{"formula": "TiCu2Al4 intermetallic", "sg": "R3m", "case": "scandium substitutional on titanium, substituted fraction x = 1/4", "xc": "PBEsol", "substitutional energy [eV]": 0.45}
{"formula": "Heusler MnCo2Si", "sg": "Fm-3m", "case": "Ga substituting for Si, 1 in 8", "xc": "r²SCAN", "substitutional energy [eV]": 0.93}